Computed values

ordered GaP0.5Sb0.5 (P3m1), (11-20) surface plane, 4.1 Å thick layer / DFT-PBE (remark: doubtful: it includes the strain energy of another functional's geometry) / specific surface energy 0.36 J m⁻²
AsP (R3m), (11-20) surface plane, 21.8 Å thick layer / MACE-MPA-0+D3(BJ) (machine-learned potential) / specific surface energy 0.77 J m⁻²
SnGeSTe (R3m), (11-20) surface plane, 4.2 Å thick layer / DFT-PBEsol / specific surface energy 0.24 J m⁻²
NbW2CN2 (P-6m2), (11-20) surface plane, 5.8 Å thick layer / PET-MAD-S 1.6 (machine-learned potential) / specific surface energy 3.04 J m⁻²
ZrO2 (P42/nmc), (100) surface, 10.8 Å film / PW91 (remark: doubtful: it includes the strain energy of another functional's geometry) / specific surface energy 1.08 J m⁻²; vs measured: ZrO2 (tetragonal, P42/nmc): mean surface energy 0.9 J/m² (powder, nanostructure, surface enthalpy, nanocrystalline, area from XRD crystallite size, oxide melt solution calorimetry)
Sr-Ga compound SrGa4 (I4/mmm), (1 0 0) surface plane, 8.8 Å thick layer / DFT-PBE (remark: doubtful: it includes the strain energy of another functional's geometry) / specific surface energy 0.57 J m⁻²
zinc selenide (ZnSe), (1 1 0) surface plane, 15.9 Å thick layer / DFT-PBE (remark: doubtful: it includes the strain energy of another functional's geometry) / specific surface energy 0.31 J m⁻²; vs measured: surface energy 0.6 J/m² ((110) face, fracture energy, fracture experiments)
D024 TiNi3, (0001) surface plane, 10.3 Å thick layer / DFT-r2SCAN (remark: doubtful: it includes the strain energy of another functional's geometry) / specific surface energy 2.39 J m⁻²
gamma′-TiCo3, (1 1 1) surface plane, 8.2 Å thick layer / DFT-PBE (remark: doubtful: it includes the strain energy of another functional's geometry) / specific surface energy 2.68 J m⁻²
copper indium scandium oxide (Cu2InScO4) (P-3m1), (11-20) surface plane, 4.9 Å thick layer / DFT-PBEsol / specific surface energy 1.08 J m⁻²
Ni-Ag-Cu compound NiAgCu2 (P21/m), (0 1 0) surface plane, 6.6 Å thick layer / DFT-PBEsol / specific surface energy 1.61 J m⁻²
rhombohedral Sb (R-3m), (0001) surface plane, 14.7 Å thick layer / DFT-PBEsol / specific surface energy 0.29 J m⁻²
cubic KBH4 (F-43m), (1 1 0) surface plane, 4.7 Å thick layer / DFT-r2SCAN (remark: doubtful: it includes the strain energy of another functional's geometry) / specific surface energy 0.22 J m⁻²
hcp Re, (11-20) surface plane, 5.5 Å thick layer / DFT (LDA) (remark: doubtful: it includes the strain energy of another functional's geometry) / specific surface energy 3.68 J m⁻²
CsICl2 (R-3m), (11-20) surface plane, 12.0 Å thick layer / DFT-PBEsol (remark: doubtful: it includes the strain energy of another functional's geometry) / specific surface energy 0.06 J m⁻²
Ag2In3 (P-3m1), (0001) surface, 5.8 Å film / MACE-MPA-0 (machine-learned potential) / specific surface energy 0.43 J m⁻²
Hf2Zr3N5 (C2/m), (100) surface, 4.6 Å film / r2SCAN+SOC (remark: doubtful: it includes the strain energy of another functional's geometry) / specific surface energy 2.63 J m⁻²
tantalum vanadium nitride (TaVN) (P4/nmm), (1 0 0) surface plane, 4.6 Å thick layer / DFT-PBEsol / specific surface energy 3.20 J m⁻²
Ta-W compound Ta2W (Fmmm), (1 0 0) surface plane, 4.8 Å thick layer / DFT-PBEsol / specific surface energy 3.31 J m⁻²
CsRbClI (R3m), (11-20) surface plane, 7.7 Å thick layer / LAK (remark: doubtful: it includes the strain energy of another functional's geometry) / specific surface energy 0.22 J m⁻²
iron silicide (Fe3Si) (Pm-3m), (1 1 1) surface plane, 8.3 Å thick layer / DFT-PBE / specific surface energy 1.85 J m⁻²
ordered Sn0.5Ge0.5O2 (Cmmm), (0 1 0) surface plane, 16.4 Å thick layer / DFT (LDA) (remark: doubtful: it includes the strain energy of another functional's geometry) / specific surface energy 1.39 J m⁻²
TiSiO4 (Cmmm), (0 1 0) surface plane, 9.5 Å thick layer / DFT-PBE / specific surface energy 1.07 J m⁻²
rock-salt TiN (Fm-3m), (001) surface, 10.6 Å film / MEAM (force field) / specific surface energy 1.77 J m⁻²